Calculated properties

compound  symmetry  system  functional  result  lab value
rhombohedral CdZn3SnO6  R3m, No. 160  -  HSE06  theoretical widest DOS gap near the Fermi level EF 1.375 eV; theoretical energy gap between occupied and unoccupied states 1.375 eV  -
In4Al4P7As  P2  -  r2SCAN+rVV10  theoretical widest DOS gap near the Fermi level EF 1.722 eV; theoretical energy gap between occupied and unoccupied states 1.722 eV  -
tetragonal cadmium(II) telluride(100) surface  P42/mnm, No. 136  11.9 Å thick layer  PBEsol  E_vac − E_CBM 4.06 eV  CdTe (zinc blende, F-43m): electron affinity = 4.28 eV (300 K)
tetragonal Ti3Pd5  P4/mmm, No. 123  -  BEEF-vdW  average DOS within approximately ±0.4 eV of the Fermi level 0.833 states/eV per atom  -
La2YRhPd2Sn3  Amm2  -  PBEsol  elastic-constant Debye temperature TD 263.5 K  -
cubic LiCu3MnS4  P-43m, No. 215  neutral vacant Li site (Va(Li)), 36-site supercell  PBEsol+DMFT  highest long-lived on-site d-electron moment in the paramagnetic (PM) phase 2.755 Bohr magnetons; max. instantaneous d moment 3.118 Bohr magnetons  -
Fe3Ge  Fm-3m  Co substituting for Fe (next to 4 Fe and 4 Ge), 1 in 24  PET-OMat-S (machine-learned potential)  energy of substitution -0.32 eV  -
orthorhombic MgScCrS4  Imma, No. 74  substitutional Hf impurity at the Sc site (Hf(Sc)), 1 of 4 replaced  r2SCAN  lattice constant a 7.387 Å; length of lattice vector b 7.430 Å; cell length c 10.38 Å; average distance from the dopant site to its 6 nearest neighbors 2.542 Å; lattice volume change on a per-atom basis 0.567 %  -